Calculated properties

[DFT-r2SCAN] La2Ni2Al (space group Immm, No. 71): bulk modulus B = 74 GPa
[DFT-PBEsol] Ca3MgSc2Ag6 (space group I4mm, No. 107): bulk modulus B = 58 GPa
[PET-MAD-S 1.6 (machine-learned potential)] Zn3WN4 (space group I-42m): bulk modulus B = 156 GPa
[DFT-PBEsol] LaInS2 (space group P63/mmc): bulk modulus B = 43 GPa
[SG4] SrScPO (space group Pmc21, No. 26): bulk modulus B = 54 GPa
[DFT-PBEsol] La4Pt3O8 (space group I4/mmm, No. 139): bulk modulus B = 147 GPa
[optB88-vdW] BaSrSbI (space group R3m, No. 160): bulk modulus B = 24 GPa
[MACE-MPA-0 (machine-learned potential)] Be2ZnCdSe4 (space group Pc): bulk modulus B = 62 GPa
[MACE-MPA-0 (machine-learned potential)] YAsO3 (space group R3m): bulk modulus B = 71 GPa
[HSE12s] AlSc2In (space group Pmmm, No. 47): bulk modulus B = 77 GPa
[DFT-PBEsol] LaYW2N6 (space group Amm2, No. 38): bulk modulus B = 145 GPa
[PET-MAD-S 1.6 (machine-learned potential)] MgZn4O5 (space group I-4m2, No. 119): bulk modulus B = 141 GPa